We ran r2SCAN on N at a vacancy of Ni near Ni on Al's site in Ni$_2$Al$_3$ (P-3m1) (replacing a single Al atom at Wyckoff position 2d) (remark: not checked against measurements) and found that its formation energy relative to that of interstitial N next to a vacancy of Al, vacancy on the 2d Al site is -0.63 eV.